Within HSE06 on r2SCAN geometries, a Zn atom (bonded to 4 O; 3.75 Å from the defect) at an O vacancy (charge +2; the missing O was bonded to 1 In, 1 Ga and 1 Zn; nearest metals In at 2.4 Å, Zn at 2.5 Å, Ga at 3.0 Å, Ga at 3.4 Å and Zn at 3.8 Å) in low-density amorphous InGaZnO₄ (4.75 g/cm³) (remark: such values missed their lab check; a learned potential made the glass; includes a lasting rearrangement of the glass) is found to have a ⁶⁷Zn quadrupole coupling constant (C_Q) of 20.4 MHz.